DFT results

With PBE0, we obtain for Sr₂ZrTiO₆ (No. 99) a theoretical minimum direct band gap of 4.915 eV.

Calculations on Sc₂GaAlSe₆ (No. 8) with HSEsol yield a theoretical minimum direct band gap of 1.160 eV.